Simulation summary

Task: estimate the r2SCAN+rVV10 result for C$_{20}$H$_{16}$Br$_{2}$ (P$\bar{1}$).
Answer: electric field gradient V$_{zz}$ at Br 69.9 ×10²¹ V/m², (V$_{xx}$ − V$_{yy}$)/V$_{zz}$ at the Br site 0.02, absolute value of the nuclear quadrupole coupling constant of bromine 522 MHz and frequency of the uppermost Br NQR line 261 MHz

Q: What does r2SCAN meta-GGA give for SnAu$_{6}$Ag (Amm2)?
A: The electric field gradient V$_{zz}$ at Ag is 1.84 ×10²¹ V/m², the (V$_{xx}$ − V$_{yy}$)/V$_{zz}$ at the Ag site is 0.92, the electric field gradient V$_{zz}$ at Sn is 1.61 ×10²¹ V/m² and the (V$_{xx}$ − V$_{yy}$)/V$_{zz}$ at the Sn site is 0.27.